{"compound": "Y₃Sc₇", "system": "(100)-cut slab, ~8 Å thick ({110} of the parent cubic lattice), outermost Sc replaced by Hf", "method": "DFT (r2SCAN)", "theoretical band gap E_g [eV]": 0.00}
{"compound": "SrNi2Ga2", "space_group": "Fddd", "system": "(001) surface, 9.4 Å film", "method": "DFT (PBEsol)", "surface formation energy [J m-2]": 1.51}
{"compound": "pyrite-type iron ditelluride (001) surface", "system": "15.4 Å thick", "method": "hybrid DFT (HSE06)", "theoretical band gap E_g [eV]": 1.23, "experimental value": "bulk FeTe2 (Pnnm): band gap 0.92 eV (thermal gap)"}
{"compound": "ordered In₀.₂Al₀.₈P (100) surface", "space_group": "I-4, tetragonal", "system": "13.1 Å thick", "method": "HISS", "theoretical minimum direct energy gap [eV]": 1.586}
{"compound": "Cs₂Mo₃As₃", "space_group": "P-6m2, hexagonal", "system": "Al dopant on an As site (site 2 of 2), substituted fraction x = 1/12", "method": "hybrid DFT (HSE06)", "average DOS within approximately ±0.4 eV of the Fermi level [states/eV per atom]": 0.383}
{"compound": "ordered Sr₀.₂₅Ca₀.₇₅Cu (11-20) surface", "space_group": "P3m1, trigonal", "system": "4.2 Å thick", "method": "HISS", "remark": "doubtful", "average DOS within approximately ±0.2 eV of the Fermi level [states/eV per atom]": 0.418}
{"compound": "Hf₃S₂SeTe₃", "system": "neutral Se vacancy in a sheet, 36 atoms/cell", "method": "DFT (r2SCAN)", "remark": "doubtful", "electron work function [eV]": 4.40}
{"compound": "Rh4Co", "space_group": "C2/m", "method": "DFT (r2SCAN)", "total magnetic moment per atom [μB/atom]": 0.60}